Formula, Space group, Case, Functional, Remark, Result
ordered Sc0.8In0.2N(1 0 0) surface, C2/m, 4.6 Å film, GGA-PBE, doubtful: it includes the strain energy of another functional's geometry, surface energy per unit area 3.35 J/m^2
CrFe4, C2/m, "(100) surface, 5.7 Å film", GGA-PBEsol, -, average nearest-neighbor distance 2.343 angstrom; extent of the slab's atomic coordinates along the surface normal 4.412 angstrom; minimum distance between any two atoms 2.297 angstrom
lithium aluminum disulfide, R3m, "neutral V_Al, 28-atom cell", PBE+D3(BJ), -, total spin magnetic moment of the cell 1 μ_B; largest local spin magnetic moment μ_spin 0.448 μ_B
In1 Na1 Se1 Te1, C2/m, -, GGA-PBEsol, -, unit cell dimension a 11.03 angstrom; length of lattice vector b 6.982 angstrom; cell parameter along the c axis 7.930 angstrom; density ρ 5.177 g/cc; average nearest-neighbor distance 2.848 angstrom; β (conventional cell) 133.6 °